Simulation summary

Task: estimate the PBEsol+DMFT result for AuVS2 (space group R-3m) (at 20 GPa).
Answer: largest paramagnetic-state d-shell local moment at long times 0.183 Bohr magnetons, maximum short-time (τ = 0) d-shell moment 1.810 Bohr magnetons and mass enhancement m*/m 1.195

Task: estimate the HSE06 result for Ir₄Mg₃Si (space group I4/mmm).
Answer: atomic volume 14 Å3/atom

Task: estimate the HSE06 result for a sheet of Hf3TiS8 (on the lattice of Hf3TiSe8).
Answer: computed band gap 1.8 eV

Q: What does PBEsol give for Ti₃Si₄ (space group C2/m)?
A: The DOS near E_F (about ±0.2 eV) is 0.612 states/eV per atom.

Task: estimate the r2SCAN result for Zr₄CoSe₈ (space group C2/m).
Answer: computed band gap 0.0 eV

Task: estimate the PBEsol result for RhGa₂ (space group Fm3̄m).
Answer: atomic volume 17 Å3/atom

Task: estimate the B3LYP result for Ag2CdSiS2Se2 (space group C2) (+0.8% uniaxial strain along [010]).
Answer: computed minimum direct band gap 2.143 eV

Task: estimate the r2SCAN result for full-Heusler DyPd₂Pb.
Answer: atomic volume 20 Å3/atom